DFT results

| compound | symmetry | functional | effective mass of electrons [mₑ] |
|---|---|---|---|
| CaCd2O3 | P-3m1 | r2SCAN | 0.26 |
| Li6CrCl8 | I4/mmm | r2SCAN+U | 3.30 |
| Y₂ErRb₃S₆ | #12 | r2SCAN+rVV10 | 0.55 |
| CuYBaSeS₂ | #63 | r2SCAN | 0.66 |
| Ce7FeBr12 | R-3 | r2SCAN+rVV10 | 6.80 |
| SnLiK₂F₆ | #166 | r2SCAN | 1.40 |
| ScCd₂SbO₆ | #146 | r2SCAN | 0.32 |
| SnAu₂BaSeS₃ | #1 | r2SCAN+rVV10 | 0.40 |